Crystal  Case  Theory  Remark  Quadrupolar coupling constant CQ of ⁵⁹Co [MHz]
anatase (titania)  Co substitutional on Ti, charge 0, spin 1/2, about C2v symmetry, nucleus: Co with 6 O at 1.77 to 1.92 Å, part of the defect and with the most spin  PBEsol on HSE06 geometries  not checked against measurements; a lower, rearranged state exists  -118